amorphous phase of InGaZnO4, reaction In-O + H2O → In-OH + H-O of one molecule with one In-O bond, for one 2.13 Å bond chosen for a low-energy transition state, attacked In bonded to 5 O, leaving O bonded to 1 Ga and 2 In at 94° and 120° to that bond / r2SCAN+rVV10 (remark: a learned potential made the glass; other bonds change too; the attacked bond doesn't fully break) / zero-point energy correction to the reaction energy (relative to the free gas and the empty glass) 0.13 eV